At the r2SCAN+rVV10 level, C20H28AuS6 (space group P-1) shows an average Bader volume of Au of 21.4 Å3, an average Bader volume of C of 9.2 Å3, an average Bader volume of H of 6.8 Å3 and an average Bader volume of S of 25.3 Å3.
At the r2SCAN+rVV10 level, Ba2GaTe (space group Cmcm) shows an average Bader volume of Ba of 32.0 Å3, an average Bader volume of Ga of 42.9 Å3 and an average Bader volume of Te of 54.2 Å3.
According to DFT (r2SCAN), BaMg2Au4Zn (space group R-3m) has an average Bader volume of Ba of 28.4 Å3, an average Bader volume of Mg of 6.3 Å3, an average Bader volume of Au of 30.1 Å3 and an average Bader volume of Zn of 12.3 Å3.
At the DFT (r2SCAN) level, NaBaPt2Pb4 (space group Amm2) shows an average Bader volume of Na of 10.9 Å3, an average Bader volume of Ba of 27.2 Å3, an average Bader volume of Pt of 28.2 Å3 and an average Bader volume of Pb of 30.6 Å3.
At the DFT (r2SCAN) level, NaAg2Bi3S6 (space group C2/m) shows an average Bader volume of Na of 9.0 Å3, an average Bader volume of Ag of 19.5 Å3, an average Bader volume of Bi of 21.7 Å3 and an average Bader volume of S of 26.7 Å3.
According to r2SCAN+rVV10, CsNaTiS3 (space group C2/c) has an average Bader volume of Cs of 36.8 Å3, an average Bader volume of Na of 9.4 Å3, an average Bader volume of Ti of 9.7 Å3 and an average Bader volume of S of 33.5 Å3.
At the r2SCAN+rVV10 level, K4SnBr6 (space group R-3c) shows an average Bader volume of K of 22.3 Å3, an average Bader volume of Sn of 22.3 Å3 and an average Bader volume of Br of 42.2 Å3.
According to r2SCAN+rVV10, Ni2CoSe6 (space group C2/m) has an average Bader volume of Ni of 10.3 Å3, an average Bader volume of Co of 10.2 Å3 and an average Bader volume of Se of 23.6 Å3.
At the DFT (r2SCAN) level, Mg6PdAu2 (space group P-3m1) shows an average Bader volume of Mg of 7.1 Å3, an average Bader volume of Pd of 29.7 Å3 and an average Bader volume of Au of 45.7 Å3.
At the DFT (r2SCAN) level, BaCa4Pd5 (space group P4/mmm) shows an average Bader volume of Ba of 25.7 Å3, an average Bader volume of Ca of 13.6 Å3 and an average Bader volume of Pd of 29.7 Å3.
At the DFT (r2SCAN) level, Lu6Ni2Ga (space group Immm) shows an average Bader volume of Lu of 20.0 Å3, an average Bader volume of Ni of 23.9 Å3 and an average Bader volume of Ga of 33.5 Å3.
According to DFT (r2SCAN), LaYPtAg (space group F-43m) has an average Bader volume of La of 21.6 Å3, an average Bader volume of Y of 16.5 Å3, an average Bader volume of Pt of 32.1 Å3 and an average Bader volume of Ag of 26.2 Å3.
At the DFT (r2SCAN) level, Ru2WAl (space group Fm-3m) shows an average Bader volume of Ru of 18.4 Å3, an average Bader volume of W of 14.3 Å3 and an average Bader volume of Al of 5.4 Å3.
At the DFT (r2SCAN) level, Ba3RuN3 (space group Cmcm) shows an average Bader volume of Ba of 25.8 Å3, an average Bader volume of Ru of 21.1 Å3 and an average Bader volume of N of 16.9 Å3.
At the r2SCAN+rVV10 level, C12H12N4 (space group C2/c) shows an average Bader volume of C of 10.4 Å3, an average Bader volume of H of 5.4 Å3 and an average Bader volume of N of 13.8 Å3.
At the DFT (r2SCAN) level, chalcopyrite AgAlSe2 shows an average Bader volume of Ag of 23.3 Å3, an average Bader volume of Al of 6.3 Å3 and an average Bader volume of Se of 34.4 Å3.